Calculated properties

Calculations on In4NP2As (space group C2) with PBEsol yield an E − E(Pmm2 order, 29% unlike pairs) of -27.83 meV/atom.